Calculated properties

shorted thin-film capacitor of wurtzite-structured Al$_{0.67}$Sc$_{0.33}$N(0001) with Ti-terminated TiN(111) as top and bottom electrodes, 8 cation planes thick, ordered alloy with zigzag chains of the rarer cation, rock-salt TiN strained to fit the film, single domain, with Mg in place of all the outermost cations at its top interface | PBEsol on r2SCAN+rVV10 geometries (remark: not checked against measurements; the electrode is strained by up to 5.6%; an interface reacted) | difference in average electron barrier height of the two interfaces (polarization up minus down): -0.75 eV | E$_{up}$ − E$_{down}$ per unit area: 0.11 J m⁻²
shorted metal-ferroelectric-metal structure of Pca2_1 HfO$_2$(001) with W(110) as top and bottom electrodes, 8 cation planes thick, bcc W strained to fit the film, abrupt single-domain model, polarization counted from cubic fluorite, with 1/2 O added and 1/2 H added for each outermost cation at its top interface | PBEsol on r2SCAN+rVV10 geometries (remark: not checked against measurements) | difference in average electron barrier height of the two interfaces (polarization up minus down): -0.22 eV | E$_{up}$ − E$_{down}$ per unit area: 0.05 J m⁻²
shorted metal-ferroelectric-metal structure of Pca2_1 HfO$_2$(001) with Mo(110) as top and bottom electrodes, 8 cation planes thick, bcc Mo strained to fit the film, abrupt single-domain model, polarization counted from cubic fluorite, with 1 O removed for each outermost cation at its top interface | TASK on r2SCAN+rVV10 geometries (remark: not checked against measurements) | difference in average electron barrier height of the two interfaces (polarization up minus down): -0.99 eV
shorted FeCAP made of (001)-oriented Pca21 ZrO$_2$ and (111)-oriented, titanium-terminated TiN electrodes, 8 cation planes thick, rock-salt TiN strained to fit the film, abrupt single-domain model, polarization counted from cubic fluorite, with 1/2 F added for each outermost cation at its top interface | LDA on r2SCAN+rVV10 geometries (remark: not checked against measurements; a band edge is near the Fermi level in r2SCAN+rVV10, so carriers may spill into the film; electrons in the film probably pin an interface's barrier) | difference in average electron barrier height of the two interfaces (polarization up minus down): 0.26 eV